Computed values

When BaBiFSe₂ [P4/nmm, no. 129] (+0.5% uniaxial strain along [110]) is calculated with DFT-HSE06, the average volume per atom is 27.2 Å^3/atom.
When LaZn intermetallic [Pm3̄m, no. 221] is calculated with DFT-r2SCAN, the calculated bandgap is 0.00 eV. In experiments on it, the band gap is 0 eV (B2, a metal, no gap).
We ran PET-OMat-S (machine-learned potential) on Ag2PbS3 [Cc] (remark: without LO-TO splitting) and found that its highest phonon wavenumber at q = 0 (without LO–TO splitting) is 267 cm⁻¹.
We ran DFT-r2SCAN on the tin tantalum oxide SnTaO₃ [C2, no. 5] (+1.6% biaxial strain in the (100) plane, other dimensions held) and found that its avg. NN distance rNN is 2.046 Å, its shortest Ta–X distance (X in the first shell) is 1.936 Å and its first-shell Ta bond distance (max.) is 2.026 Å.
When the mercury lead fluoride HgPbF₆ [R3̄, no. 148] is calculated with SevenNet-0 (machine-learned potential) (remark: doubtful: it relaxed to a cell whose proportions differ from the given one's by over 8%), the E_form is -1.71 eV per atom.
We ran MACE-MPA-0 (machine-learned potential) on Hf₂PdNi₃Al₂ intermetallic [P3m1, no. 156] (-1.5% uniaxial strain along [11-20]) and found that its energy relative to the unstrained structure is 1.875 meV atom⁻¹ and its uniaxial stress (+ tensile, − compressive) is -2.615 GPa.
When LuNiPb intermetallic [P6₃mc, no. 186] is calculated with PBEsol+DMFT, the largest long-lived d-shell local moment in the paramagnetic state is 0.135 μ_B, the instantaneous d-shell moment (maximum over sites) is 0.997 μ_B and the quasiparticle mass enhancement is 1.293.
We ran DFT-PBEsol on MgCdZn2O4 [Pm] and found that its calculated bandgap is 0.76 eV.
When the ruthenium rhodium iron phosphide RuRhFe₂P₄ [Pm, no. 6] is calculated with MACE-MPA-0 (machine-learned potential), the softest optical mode frequency at q = 0 (negative if unstable) is 89.45 cm⁻¹.
We ran SevenNet-l3i5 (machine-learned potential) on Al₅GaGe₄Rh₂Y₆ [Amm2, no. 38] and found that its G_VRH is 38.07 GPa, its isotropic Young's modulus in the Voigt–Reuss–Hill (VRH) scheme is 100.7 GPa, its polycrystalline Poisson's ratio ν (Hill average) is 0.323, its vL (polycrystal) is 5.017 km s⁻¹, its vt (polycrystal) is 2.566 km s⁻¹ and its ΘD (elastic) is 316.9 K.
We ran PET-OMAD-S (machine-learned potential) on YAg2Si2 [I4/mmm] and found that its average volume per atom is 17.8 Å^3/atom.
When 1T-niobium(IV) selenide (+2.4% uniaxial strain along [1-100], other dimensions held) is calculated with rVV10, the mean density of states in a window of roughly ±0.2 eV centred on EF is 0.683 states/eV per atom, the mean magnitude of the group velocity on the Fermi surface is 4.008 10⁵ m/s, the energy relative to the unstrained structure is 4.675 meV atom⁻¹ and the uniaxial stress (+ tensile, − compressive) is 2.616 GPa.
We ran DFT-HSE06 on Bi₂O₂Se₃Sr₂ [C2/m, no. 12] (-3% biaxial strain in the (001) plane) and found that its calculated bandgap is 1.57 eV.
We ran HSEsol on silver aluminum ditelluride (AgAlTe₂) [I4̄2d, no. 122] (+1.5% biaxial strain in the (100) plane) and found that its calculated smallest direct gap is 1.929 eV. Experimentally, unstrained AgAlTe2 (chalcopyrite, I-42d) has a band gap of 2.2 eV.
When HS₂V [R3m, no. 160] (+2% uniaxial strain along [1-100]) is calculated with r2SCAN-L, the direction-averaged hole mass mh (harmonic mean) is 1.587 m_e.
When Nb3Co2Al3 [P-62m] is calculated with optB88-vdW, the E_form is -0.29 eV per atom.
When Sc2Hg3Sb4 [P-43m] is calculated with DFT-r2SCAN, the CBM effective mass is 0.41 m_e.
We ran PET-MAD-S 1.6 (machine-learned potential) on MgPb₄SSe₄ [I4/m, no. 87] and found that its average volume per atom is 27.4 Å^3/atom.
We ran DFT-PBEsol on the barium uranium copper oxide Ba₂UCuO₆ [Fm3̄m, no. 225] and found that its average volume per atom is 14.3 Å^3/atom.
We ran MACE-MPA-0 (machine-learned potential) on Pd₂MnGa intermetallic [Fm3̄m, no. 225] and found that its B0 is 152 GPa.
When Ca6AlSnO2 [Fm-3m] (-1.5% biaxial strain in the (001) plane) is calculated with PET-MAD-S 1.6 (machine-learned potential), the average volume per atom is 22.1 Å^3/atom.
We ran DFT-r2SCAN on LiOsBi2O6 [R3] (remark: doubtful) and found that its direction-averaged hole mass mh (harmonic mean) is 2.618 m_e.
We ran r2SCAN+D3(BJ) on S₅Sn₃Te [P3m1, no. 156] and found that its ρ is 4.867 g/cc, its avg. NN distance rNN is 2.621 Å, its unit cell dimension a is 3.724 Å, its lattice constant c is 18.29 Å and its mean distance between the Sn site and its first-shell neighbors is 2.589 Å.
When thortveitite-type magnesium diarsenate (+1% uniaxial strain along [010]) is calculated with DFT-r2SCAN, the E_onset (α = 10 μm⁻¹) is 5.453 eV, the reflectance at 589 nm is 7.742 %, the index of refraction at 589 nm is 1.771, the Im(ñ) at 589 nm is 0.000, the index of refraction at 193 nm is 1.995 and the Im(ñ) at 193 nm is 0.410.
We ran DFT-PBEsol on Cd₂LaRh intermetallic [Cmcm, no. 63] and found that its average volume per atom is 21.9 Å^3/atom.
When HfTiZr4Si4 [P4/m] (+2% biaxial strain in the (001) plane, other dimensions held) is calculated with DFT-PBEsol, the mean density of states in a window of roughly ±0.2 eV centred on EF is 0.901 states/eV per atom, the energy relative to the unstrained structure is 14.71 meV atom⁻¹ and the direction-averaged in-plane stress σip (positive for tension) is 6.364 GPa.
When the sodium scandium chromium oxide Na₂ScCrO₄ [P2/m, no. 10] is calculated with DFT-HSE06, the largest atomic spin magnetic moment is 2.881 μ_B.
We ran DFT-r2SCAN on the yttrium nickel phosphide YNi₂P₂ [P4/nmm, no. 129] and found that its calculated bandgap is 0.00 eV.
When the francium palladium fluoride Fr₂PdF₆ [Fm3̄m, no. 225] is calculated with DFT-HSE06, the ρ is 5.496 g/cc, the avg. NN distance rNN is 2.222 Å, the unit cell dimension a is 9.304 Å and the mean distance d_avg of the 6 nearest atoms from the Pd site is 1.910 Å.
When Mo4CrMn3 [P4/mmm] (+2% biaxial strain in the (001) plane) is calculated with DFT-r2SCAN (remark: doubtful), the average volume per atom is 14.3 Å^3/atom.
When the hafnium molybdenum sulfide HfMo₂S₈ [P3̄m1, no. 164] is calculated with MVS, the CBM effective mass is 0.73 m_e.
When C₈H₆N₂O₂Se₄ [P1̄, no. 2] (+1.6% biaxial strain in the (100) plane, other dimensions held) is calculated with rVV10, the direction-averaged hole mass mh (harmonic mean) is 0.484 m_e, the energy relative to the unstrained structure is 0.636 meV atom⁻¹ and the direction-averaged in-plane stress σip (positive for tension) is 0.451 GPa.